Sc5InGaN7 (space group R3m) was studied in r²SCAN, where its volume equals 11.3 Å³/atom.